Simulation summary

crystal; space group; case; theory; remark; result
orthorhombic chromium manganese aluminum boride CrMn2AlB4 (111); Pmmm, no. 47; -; BEEF-vdW, on RPBE's structures; -; H adsorption energy (BEEF-vdW) -0.33 eV
Cu2SiSe3; Imm2; (010) surface, slab: large; BEEF-vdW, on RPBE's structures; -; H adsorption energy (BEEF-vdW) 1.10 eV
hexagonal molybdenum gallium carbide Mo2Ga2C (0001); P63/mmc, no. 194; -; BEEF-vdW, on RPBE's structures; -; H adsorption energy (BEEF-vdW) -0.39 eV
orthorhombic tantalum nickel boride TaNiB (111); Cmcm, no. 63; -; BEEF-vdW, on RPBE's structures; -; "H adsorption energy (BEEF-vdW) -0.62 eV; BEEF-vdW-computed energy of adsorption for CO -1.58 eV; ΔE_H* − ΔE_CO* (BEEF-vdW) 0.96 eV"
CaZr2Ir2; I4/mmm; (001) surface; BEEF-vdW, on RPBE's structures; -; H adsorption energy (BEEF-vdW) -0.49 eV
cubic Cu3SbS4 (111); P-43m, no. 215; -; BEEF-vdW, on RPBE's structures; -; H adsorption energy (BEEF-vdW) -0.61 eV
Y2CuGeBi; P63/mmc; (11-28) surface; BEEF-vdW, on RPBE's structures; -; "H adsorption energy (BEEF-vdW) -0.70 eV; BEEF-vdW-computed energy of adsorption for CH3 0.06 eV; ΔE_H* − ΔE_CH3* (BEEF-vdW) -0.76 eV"
monoclinic Li-Ag-In compound Li2Ag4In3 (100); C2/m, no. 12; -; BEEF-vdW, on RPBE's structures; relaxed again to a volume 8% larger than its try's; "H adsorption energy (BEEF-vdW) 0.42 eV; Cl adsorption energy (BEEF-vdW) -1.38 eV; hydrogen adsorption energy minus chlorine adsorption energy with the BEEF-vdW functional 1.80 eV"
orthorhombic tungsten boride W3B2 (001); Fddd, no. 70; slab: large; BEEF-vdW, on RPBE's structures; -; "H adsorption energy (BEEF-vdW) -0.43 eV; BEEF-vdW-computed energy of adsorption for OH -0.447 eV; ΔE_H* − ΔE_OH* (BEEF-vdW) 0.02 eV"